Calculated properties

| Compound | Theory | Result |
|---|---|---|
| In-doped a-Ti₀.₅₀Si₀.₅₀/Si contact (wide sample 3, dopant on Si site 1 in plane 1, coordination: 3 Ti + 3 Si) | PET-MAD (a learned potential, unrelaxed) | segregation energy with respect to a bulk site -0.458 eV |
| substitutional As on Si site 1 of plane 4, with 4 Si nearest neighbors, in wide sample 5 of an amorphous Ti₀.₅₀Si₀.₅₀ contact to Si | PET-MAD (a learned potential, unrelaxed) | segregation energy with respect to a bulk site -0.124 eV |
| Ga_Ge substitutional defect with 2 Ti, 1 Ge and 2 Si nearest neighbors at site 4 in plane 1 of Si₀.₅Ge₀.₅/a-Ti₀.₃₃(Si,Ge)0.67 interface sample 4 | r2SCAN (VASP, relaxed) | segregation energy with respect to a bulk site -0.287 eV; electron SBH shift 0.111 eV; added volume ΔV from the dopant -0.144 Å^3 |
| substitutional gallium impurity at the amorphous-Ti₀.₅₀Si₀.₅₀-on-Si contact (sample 3, atomic plane 1, Si site 4, first shell of 4 Ti and 4 Si) | HSE06 + SOC | segregation energy with respect to a bulk site -1.41 eV; electron SBH shift 0.0347 eV |